Calculated properties

crystal, symmetry, system, theory, remark, result
monoclinic MgGe2Sn2O5, "Cm, #8", using the MgCd2Sn2O5 cell parameters, GGA-PBEsol, "doubtful: a control may not isolate what it is meant to, or may not be quite as described", m_h* (harmonic average over directions) 1.266 mₑ
tetragonal Tl2MgH4, "I4/mmm, #139", -, MACE-MPA-0 (machine-learned potential), -, lowest optical phonon frequency at Γ (imaginary shown as negative) -118.8 cm^-1
tetragonal Nb2MoRu4Ag, "P4/mmm, #123", -3% equibiaxial strain in (001), GGA-PBEsol, doubtful, ΔE vs. the undeformed cell 7.178 meV/atom
orthorhombic V5W3Pd4, "Imm2, #44", -, r²SCAN+SOC, "doubtful: the average over energy may be far from the value at the Fermi level itself, and can even change the other way", average DOS within approximately ±0.4 eV of the Fermi level 0.785 states/eV per atom
monoclinic C5FeS5, "C2/c, #15", P = 4 GPa, rVV10, doubtful: two programs disagree under rVV10, conduction-band effective mass 4.68 mₑ
Ti5Al, P-62m, -, DFT-LDA, doubtful: it includes the strain energy of another functional's geometry, formation enthalpy -0.14 eV atom⁻¹
tetragonal Pb3Zn3S2Te4, "P4mm, #99", -, vdW-DF2, doubtful: it includes the strain energy of another functional's geometry, formation enthalpy -0.26 eV atom⁻¹
rhombohedral FrCrF6, "R-3m, #166", FM state, r2SCAN meta-GGA, -, total magnetic moment per atom 0.12 μB per atom